Formula; System; Method; Result; measured
epsilon-gallium monoselenide; inner-shell 2p electrons of Ga atoms, reference: gallium, in space group 64; r2SCAN; "binding energy with respect to the top of the valence band 1117.21 eV; shift in binding energy 0.81 eV; initial-state component of the XPS chemical shift -0.08 eV; screening contribution to the core-level shift 0.89 eV"; -
bridgmanite (magnesium metasilicate); at 300 kelvin; r2SCAN; "κ_lat 16 W/(m K); isotopically pure lattice thermal conductivity 16 W/(m K); κL at 100 nm grain size 10 W/(m K); lattice thermal diffusivity 4.7 mm²/s; isochoric heat capacity per unit volume 3.30 MJ/(m³ K); anharmonic linewidth/frequency (heat-capacity-weighted, %) 1.2"; thermal conductivity 5.1 W/(m K) (perovskite, polycrystal, 298 K, thermal diffusivity)